Simulation summary

Calculations on an isolated slab with 8 metal-atom layers built from bulk ferroelectric Pca21 HfO2 in the (001) orientation (P ∥ c, 2 H2O(ads) per face and 1 H⁺ transferred (+ face → − face) per 26 Å² cell) with r2SCAN+rVV10 (remark: not checked against measurements) yield an average bond length of 3-fold coordinated O at the negative polar surface of 2.09 Å, a Bader charge averaged over O atoms bound to 3 cations on the face with negative polarization charge of -1.31 e, an average bond length of 4-fold coordinated O at the negative polar surface of 2.18 Å, a Bader charge averaged over O atoms bound to 4 cations on the face with negative polarization charge of -1.34 e, a mean metal–OH distance for OH bonded to 1 metal atom at the negative polar face of 2.14 Å and a mean Bader charge on OH bonded to 1 cation at the negative polar face of -0.69 e.
Calculations on a free-standing (001) film of 6 cation layers cut from polar orthorhombic (Pca21) Hf0.5Zr0.5O2 (polar axis c, Hf and Zr in alternate planes, with 1 H2O taken up on each face and 1 × (H⁺ taken off on the positive face and H⁺ added on the negative face) per 26 Å² cell) with r2SCAN+rVV10 (remark: not checked against measurements) yield an average bond length of 3-fold coordinated O at the negative polar surface of 2.11 Å, a Bader charge averaged over O atoms bound to 3 cations on the face with negative polarization charge of -1.32 e, a mean metal–OH distance for OH bonded to 1 metal atom at the negative polar face of 2.05 Å, a mean Bader charge on OH bonded to 1 cation at the negative polar face of -0.69 e, an average cation–OH bond length for 2-fold coordinated OH on the negative polar surface of 2.18 Å and an average Bader charge of OH coordinated to 2 cations on the negatively polarized surface of -0.68 e.